| Compound | Space group | Functional | Result | observed |
|---|---|---|---|---|
| PtAg4 intermetallic | #229 | DFT (r2SCAN) | density ρ 9.376 g cm⁻³; mean nearest-neighbour distance 2.622 Å; unit-cell parameter a 6.054 Å; mean distance between the silver site and the 2 closest atoms 2.622 Å | - |
| nickel (Ni) | - | DFT (LDA) | density ρ 9.690 g cm⁻³; mean nearest-neighbour distance 2.423 Å; unit-cell parameter a 3.427 Å; mean distance between the nickel site and the 12 closest atoms 2.423 Å | density = 8.9 g/cm³ (fibre), a = 3.523 Å |